PET-OMat-S (machine-learned potential) gives ZrTiCrC (P-6m2) a formation energy of -0.17 eV per atom. PET-OMAD-S (machine-learned potential) gives In2PCl (R-3m) a formation energy of -0.33 eV per atom. PET-OMat-S (machine-learned potential) gives LiSrGaP2 (I-4m2) a formation energy of -0.78 eV per atom. PBE+U predicts that Gd3Pd6Ni2Ga (P6_3/mmc) has a formation energy of -0.66 eV per atom. PET-OMat-S (machine-learned potential) gives SnZn3Se4 (P4/mmm) a formation energy of -0.37 eV per atom. GGA-PBEsol predicts that Mn5O8 (C2/m) has a formation energy of -1.74 eV per atom. GGA-PBE gives LaPb2NbO6 (P4/mmm) (remark: doubtful: it includes the strain energy of another functional's geometry) a formation energy of -1.88 eV per atom. PBEsol+D3 predicts that Zn4TeSe3 (P-43m) has a formation energy of -0.46 eV per atom. DFT-LDA gives AlTaO4 (aluminium tantalate) (P-4m2) a formation energy of -3.11 eV per atom. MACE-MPA-0 (machine-learned potential) gives TiSbSe2Te2 (Pm) a formation energy of -0.54 eV per atom. GGA-PBE predicts that NiCu3 (Pmmm) has a formation energy of 0.02 eV per atom. DFT-LDA gives Pt3NiGeSi3 (Pm) (remark: doubtful: it includes the strain energy of another functional's geometry) a formation energy of -0.62 eV per atom. GGA-PBE gives NbPt3S6Se2 (P2/m) (remark: doubtful: it includes the strain energy of another functional's geometry) a formation energy of -0.43 eV per atom. rev-vdW-DF2 predicts that Hf2TaTiSi4 (Pm) (remark: doubtful: it includes the strain energy of another functional's geometry) has a formation energy of -0.68 eV per atom. GGA-PBE gives TaWRu (P3m1) a formation energy of 0.15 eV per atom. As measured, AgInSe2 (I-42d) has a formation enthalpy of -241.8 kJ/mol. GGA-PBEsol gives AgInSe2 (silver indium diselenide) (R3m) a formation energy of -0.31 eV per atom. DFT-LDA gives Ag3Zn3CdSn (Pmm2) (remark: doubtful: it includes the strain energy of another functional's geometry) a formation energy of 0.05 eV per atom. r2SCAN meta-GGA gives W4Se5Te3 (P3m1) (remark: doubtful: it includes the strain energy of another functional's geometry) a formation energy of -0.14 eV per atom. SevenNet-0 (machine-learned potential) predicts that Mg5SnO6 (Cm) has a formation energy of -2.31 eV per atom. GGA-PBEsol gives Ba2YTaO6 (barium yttrium tantalate) (P4/mmm) a formation energy of -3.22 eV per atom. PET-OMat-S (machine-learned potential) predicts that TiNbMo2 (Imm2) has a formation energy of -0.11 eV per atom. DFT-LDA predicts that Zr2Si3C3Sn2 (R3m) has a formation energy of 0.21 eV per atom. GGA-PBE gives Fe5Mn3 (Cmmm) (remark: doubtful) a formation energy of 0.07 eV per atom. GGA-PBE gives IrCoNiPdSi8 (R3m) a formation energy of -0.39 eV per atom.